Calculated properties

Q: What does r2SCAN+rVV10 give for V$_{2}$S$_{2}$SeTe [P3m1] (remark: doubtful: it includes the strain energy of another functional's geometry)?
A: The formation energy is -0.8 eV atom⁻¹.

Q: What does DFT-LDA give for Pb$_{2}$SSe [P4/nmm] (remark: doubtful: it includes the strain energy of another functional's geometry)?
A: The formation energy is -0.5 eV atom⁻¹.

Q: What does PBE+D3 give for B2 LaAg?
A: The formation energy is -0.3 eV atom⁻¹.

Task: estimate the MACE-MPA-0 (machine-learned potential) result for zinc blende SiSn.
Answer: formation energy 0.1 eV atom⁻¹

Q: What does DFT (PBEsol) give for Ti$_{2}$SiGe [Pmmm]?
A: The formation energy is -0.6 eV atom⁻¹.

Q: What does PW91 give for Sr2RuNbO6 [P4/mmm] (remark: doubtful: it includes the strain energy of another functional's geometry)?
A: The formation energy is -2.6 eV atom⁻¹.

Q: What does DFT (PBEsol) give for ScIn$_{3}$O$_{6}$ [R3] (remark: doubtful: it includes the strain energy of another functional's geometry)?
A: The formation energy is -2.1 eV atom⁻¹.

Task: estimate the DFT (PBE) result for SnSrTi$_{2}$O$_{6}$ [P4/mmm].
Answer: formation energy -2.7 eV atom⁻¹